Simulation summary

## amorphous multicomponent oxide with In, Ga and Zn cations in a mole ratio of 4:2:3, In atom (with a share of the trapped electrons; neighbours O at 2.17, 2.20, 2.26 and 2.28 Å; nearest metal In at 3.18 Å; 5.02 Å from the defect) at interstitial H (charge -1; as a hydroxyl; nearest metals Zn at 2.5 Å, In at 2.7 Å, In at 2.7 Å, In at 2.9 Å and Ga at 3.1 Å)
r2SCAN ΔSCF results
remark: not checked against measurements; a learned potential made the glass; it may ionize in a larger cell; metals trap two of the electrons, and in HSE06 such forms are almost never as stable as charge +1; without the cell's charged background, about 0.2 eV higher per unit of positive charge
E_B(In 3d) − ⟨E_B(In 3d, defect-free film)⟩: -0.36 eV

## low-density a-InGaZnO4 (ρ = 5.24 g/cm³), In atom (with a share of the trapped electrons; neighbours O at 2.12, 2.14, 2.39 and 2.43 Å; nearest metal Ga at 2.64 Å; 1.92 Å from the defect) at an O vacancy (charge 0; the missing O was bonded to 1 In, 1 Ga and 2 Zn; nearest metals Ga at 1.5 Å, In at 1.9 Å, Zn at 2.4 Å, Zn at 2.5 Å and Zn at 3.6 Å)
LAK ΔSCF on r2SCAN geometries results
remark: not checked against measurements; a learned potential made the glass
E_B(In 3d) − ⟨E_B(In 3d, defect-free film)⟩: 0.02 eV

## amorphous multicomponent oxide with In, Ga and Zn cations in a mole ratio of 3:1:2, In atom (with a share of the trapped electrons; neighbours O at 2.11, 2.13 and 2.17 Å; nearest metal In at 2.80 Å; 3.19 Å from the defect) at an O vacancy holding one H (charge -1; as H on metal; the missing O was bonded to 1 In, 1 Ga and 2 Zn; nearest metals Zn at 1.9 Å, Ga at 1.9 Å, Zn at 2.4 Å, In at 3.2 Å and Ga at 3.4 Å)
HSE06 ΔSCF on r2SCAN geometries results
remark: not checked against measurements; a learned potential made the glass; it may ionize in a larger cell; metals trap two of the electrons, and in HSE06 such forms are almost never as stable as charge +1; without the cell's charged background, about 0.2 eV higher per unit of positive charge
E_B(In 3d) − ⟨E_B(In 3d, defect-free film)⟩: -0.19 eV

## amorphous multicomponent oxide with In, Ga and Zn cations in a mole ratio of 2:1:1, In atom (neighbours O at 2.08, 2.15, 2.20, 2.24 and 2.26 Å; H at 1.84 Å; nearest metal Zn at 2.94 Å; 1.84 Å from the defect) at interstitial H (charge -1; as H on metal; nearest metals In at 1.8 Å, Zn at 1.9 Å, Zn at 1.9 Å, Zn at 2.3 Å and Ga at 3.2 Å)
r2SCAN ΔSCF results
remark: not checked against measurements; a learned potential made the glass; usually not the lowest form at this charge; without the cell's charged background, about 0.2 eV higher per unit of positive charge
E_B(In 3d) − ⟨E_B(In 3d, defect-free film)⟩: -0.34 eV

## amorphous In-Ga oxide (In:Ga = 3:1), In atom (with a share of the trapped electrons; neighbours O at 2.07, 2.22, 2.23 and 2.34 Å; H at 1.70 Å; nearest metal Ga at 2.88 Å; 1.7 Å from the defect) at an O vacancy holding one H (charge -1; as H on metal; the missing O was bonded to 4 In; nearest metals Ga at 1.6 Å, In at 2.2 Å, In at 2.3 Å, In at 2.6 Å and In at 3.7 Å)
LAK ΔSCF on r2SCAN geometries results
remark: not checked against measurements; a learned potential made the glass; it may ionize in a larger cell; metals trap two of the electrons, and in HSE06 such forms are almost never as stable as charge +1; without the cell's charged background, about 0.2 eV higher per unit of positive charge
E_B(In 3d) − ⟨E_B(In 3d, defect-free film)⟩: 0.23 eV

## amorphous In-Ga-Zn oxide (In:Ga:Zn = 1:3:2), In atom (neighbours O at 2.05, 2.06, 2.08 and 2.11 Å; nearest metal Zn at 3.10 Å; 3.49 Å from the defect) at interstitial H (charge +1; as a hydroxyl; nearest metals Zn at 2.5 Å, In at 2.7 Å, Zn at 2.8 Å, Ga at 3.0 Å and Zn at 3.0 Å)
HSE06 ΔSCF on r2SCAN geometries results
remark: not checked against measurements; a learned potential made the glass; without the cell's charged background, about 0.2 eV higher per unit of positive charge
E_B(In 3d) − ⟨E_B(In 3d, defect-free film)⟩: 0.04 eV

## a-HfO2/a-In3GaZn2O8 stack, In atom (bonded to 5 O at 2.06 to 2.16 Å; 2.6 Å from the defect's centre; 3.2 Å into the amorphous In3GaZn2O8 from the interface) at N on O's site with added H (charge +2; 1.6 Å into the amorphous In3GaZn2O8 from the interface) in a stack
HSE06 ΔSCF results
remark: atoms' shifts narrowly missed their lab check; one small model of the interface; includes a wider rearrangement of the stack; a lower structure may be missing
In 3d BE shift (reference: mean peak position inside the amorphous In3GaZn2O8, defect absent): 0.31 eV

## amorphous multicomponent oxide with In, Ga and Zn cations in a mole ratio of 3:2:1, In atom (neighbours O at 2.01, 2.05, 2.10, 2.15, 2.40 and 2.63 Å; nearest metal Ga at 2.94 Å; 3.39 Å from the defect) at interstitial H (charge +1; as a hydroxyl; nearest metals Zn at 2.4 Å, Ga at 2.5 Å, In at 2.6 Å, In at 2.9 Å and Ga at 3.0 Å)
r2SCAN ΔSCF results
remark: not checked against measurements; a learned potential made the glass; without the cell's charged background, about 0.2 eV higher per unit of positive charge
E_B(In 3d) − ⟨E_B(In 3d, defect-free film)⟩: 0.15 eV

## amorphous multicomponent oxide with In, Ga and Zn cations in a mole ratio of 1:1:2, In atom (with a share of the trapped electrons; neighbours O at 2.07, 2.27, 2.28 and 2.32 Å; nearest metal Zn at 2.56 Å; 1.97 Å from the defect) at an O vacancy holding one H (charge -1; as H on metal; the missing O was bonded to 1 In and 2 Zn; nearest metals Zn at 1.6 Å, Zn at 1.9 Å, In at 2.0 Å, Zn at 3.0 Å and Zn at 3.1 Å)
r2SCAN ΔSCF results
remark: not checked against measurements; a learned potential made the glass; it may ionize in a larger cell; metals trap two of the electrons, and in HSE06 such forms are almost never as stable as charge +1; without the cell's charged background, about 0.2 eV higher per unit of positive charge
E_B(In 3d) − ⟨E_B(In 3d, defect-free film)⟩: -0.72 eV

## amorphous multicomponent oxide with In, Ga and Zn cations in a mole ratio of 1:3:6, In atom (neighbours O at 2.06, 2.07, 2.13, 2.28 and 2.62 Å; nearest metal Zn at 3.10 Å; 2.89 Å from the defect) at interstitial H (charge +1; as a hydroxyl; nearest metals Zn at 2.4 Å, Zn at 2.5 Å, Zn at 2.7 Å, Ga at 2.9 Å and In at 2.9 Å)
r2SCAN ΔSCF results
remark: not checked against measurements; a learned potential made the glass; without the cell's charged background, about 0.2 eV higher per unit of positive charge
E_B(In 3d) − ⟨E_B(In 3d, defect-free film)⟩: 0.67 eV

## bixbyite indium oxide, In-site Pd (PdIn), charge +1, on the In site with 6 O at 2.18 Å, atom: In with 6 O at 2.11 to 2.22 Å, 3.8 Å from the defect
HSE06 ΔSCF on r2SCAN geometries results
remark: such values missed their lab check, which had only other elements
In 3d XPS chemical shift vs. the equivalent site in the defect-free crystal: 0.34 eV
ΔE_B(In 3d) relative to the perfect-crystal In site average: 0.36 eV

## amorphous multicomponent oxide with In, Ga and Zn cations in a mole ratio of 10:1:1, In atom (neighbours O at 2.08, 2.13, 2.13 and 2.13 Å; H at 1.83 Å; nearest metal In at 3.07 Å; 1.83 Å from the defect) at an O vacancy holding one H (charge +1; as H on metal; the missing O was bonded to 3 In; nearest metals In at 2.0 Å, In at 2.3 Å, In at 2.4 Å, In at 3.1 Å and In at 3.6 Å)
HSE06 ΔSCF on r2SCAN geometries results
remark: not checked against measurements; a learned potential made the glass; without the cell's charged background, about 0.2 eV higher per unit of positive charge
E_B(In 3d) − ⟨E_B(In 3d, defect-free film)⟩: 0.15 eV

## amorphous multicomponent oxide with In, Ga and Zn cations in a mole ratio of 2:1:2, In atom (with a share of the trapped electrons; neighbours O at 2.11, 2.14, 2.18, 2.22 and 2.43 Å; nearest metal In at 2.79 Å; 3.56 Å from the defect) at an O vacancy holding one H (charge -1; as H on metal; the missing O was bonded to 1 In, 1 Ga and 1 Zn; nearest metals Ga at 1.9 Å, Zn at 1.9 Å, In at 2.2 Å, In at 3.5 Å and Ga at 3.5 Å)
r2SCAN ΔSCF results
remark: not checked against measurements; a learned potential made the glass; it may ionize in a larger cell; metals trap two of the electrons, and in HSE06 such forms are almost never as stable as charge +1; without the cell's charged background, about 0.2 eV higher per unit of positive charge
E_B(In 3d) − ⟨E_B(In 3d, defect-free film)⟩: -0.55 eV

## amorphous multicomponent oxide with In, Ga and Zn cations in a mole ratio of 2:2:1, In atom (with a share of the trapped electrons; neighbours O at 2.15, 2.21, 2.23, 2.24 and 2.30 Å; nearest metal In at 2.90 Å; 4.12 Å from the defect) at interstitial H (charge -1; as a hydroxyl; nearest metals In at 2.6 Å, In at 2.6 Å, In at 2.7 Å, Ga at 2.8 Å and In at 2.8 Å)
HSE06 ΔSCF on r2SCAN geometries results
remark: not checked against measurements; a learned potential made the glass; it may ionize in a larger cell; metals trap two of the electrons, and in HSE06 such forms are almost never as stable as charge +1; without the cell's charged background, about 0.2 eV higher per unit of positive charge
E_B(In 3d) − ⟨E_B(In 3d, defect-free film)⟩: -0.69 eV

## amorphous InZnO_x (In/Zn = 1/1), In atom (neighbours O at 2.07, 2.14, 2.20 and 2.21 Å; H at 1.81 Å; nearest metal Zn at 2.94 Å; 1.81 Å from the defect) at interstitial H (charge -1; as H on metal; nearest metals In at 1.8 Å, Zn at 2.3 Å, Zn at 2.6 Å, Zn at 2.7 Å and In at 3.2 Å)
r2SCAN ΔSCF results
remark: not checked against measurements; a learned potential made the glass; usually not the lowest form at this charge; without the cell's charged background, about 0.2 eV higher per unit of positive charge
E_B(In 3d) − ⟨E_B(In 3d, defect-free film)⟩: -0.43 eV